[HSE] tetragonal Li2CoSnS4 [I-42m, tetragonal]: me* = 0.88 m0
[vdW-DF-cx] triclinic Ba2Ga2TaNbO10 [P-1, triclinic]: me* = 0.90 m0
[r²SCAN] orthorhombic Be4MgSe4Te [Imm2, orthorhombic]: me* = 0.41 m0
[r²SCAN] trigonal Ge2Bi2S5 [P-3m1, trigonal]: me* = 0.23 m0